Computed values

## Th5Pb4 intermetallic (P6_3/mcm, no. 193)
RPBE results
remark: −3.00 eV on another face
Ead of N using RPBE: -2.75 eV

## YCr(BO3)2 (R-3, no. 148), gap: HSE06, wavelength: 589, thickness: 500
r2SCAN+U with independent particles and HSE06's gap, at long wavelengths results
zero-frequency IPA refractive index n(0): 1.84
Δn(ω→0) in the IPA: 0.076

## Mn9Co8Al18As (manganese cobalt aluminum arsenide) (C2/m, no. 12)
r²SCAN results
cell volume per atom: 12.8 Å³ per atom

## Al8SnO14 (Pmc21)
HSE06 results
calculated min. direct gap: 2.76 eV

## Ta5N6 (P63/mcm)
r²SCAN results
density ρ: 13.53 g/cm3
signed distance to the hull of all other phases (positive above): 18 meV atom⁻¹
energy of cohesion: 7.54 eV/atom
total DOS at the Fermi energy: 0.35 per eV per atom

## VNi4Zn3 (I4/mmm)
r²SCAN results
mean E_vac for a set of vacancies: 0.94 eV

## TiGe (titanium germanide) (Pnma, no. 62)
PBEsol results
magnetization M: 0.00 μ_B/atom

## Zr3AlN (zirconium aluminum nitride) (Pm-3m, no. 221)
r2SCAN+rVV10 results
formation enthalpy: -0.99 eV/atom